First-principles data

compound  case  theory  remark  segregation energy relative to the same defect in bulk MoSi₂ (negative = favourable) [eV]
diffusion of the pair of substitutional Cl and a vacancy on Si sites along the (103)[010] symmetric tilt grain boundary in C11b MoSi2  -  RPBE  not checked against measurements  -1.46
diffusion of the Mo self-interstitial along the coincidence interface of tetragonal MoSi2(110) with Ti-terminated TiN(111)  matched at 4:9 surface cells, rotated by 0.1°, TiN strained by 0.9% and 0.6%  DFT (PBEsol)  the same calculation in r2SCAN missed its lab check; an idealized interface; may depend on the cell's width; the defect's lowest form includes an antisite, and might come apart  -2.89
diffusion of the Mo vacancy along the coincidence interface of tetragonal MoSi2(110) with Ti(0001)  coincidence lattice with 4:9 surface cells, θ = 0.1°, ε(Ti) = 2.8%, 2.5%  RPBE  the same calculation in r2SCAN missed its lab check; an idealized interface; metastable, as the host can rebuild around the defect  -2.25